Computed values

At the r²SCAN level, an In atom (bonded to 5 O; 3.40 Å from the defect) at an O vacancy holding one H (charge +1; as H on metal; the missing O was bonded to 2 In and 1 Ga; nearest metals Ga at 1.8 Å, In at 2.3 Å, In at 2.4 Å, Ga at 3.3 Å and In at 3.4 Å) in amorphous InGaZnO4 of low density (5.24 g/cm³) (remark: such values missed their lab check, which had only other elements; a learned potential made the glass; the sign means little, as η is near 1) shows a ¹¹⁵In NQCC (C_Q) of -153 MHz and an electric field gradient asymmetry parameter of 0.91.